DFT results

wurtzite ZnO, H_i-Ag_Zn pair, charge +1, spin 1/2, about Cs symmetry, nucleus: Zn with 4 O at 1.96 to 2.01 Å, 3.76 Å from the atom with the most spin by HSE06 (remark: sensitive to the k-mesh) → CQ(⁶⁷Zn) 6.89 MHz, EFG asymmetry parameter η 0.63, net spin within the atom's Voronoi cell 0.007 electrons, integrated s spin density inside the atomic PAW sphere -0.001 electrons, p-orbital spin population in the atom's PAW sphere 0.002 electrons, integrated d spin density inside the atomic PAW sphere 0.006 electrons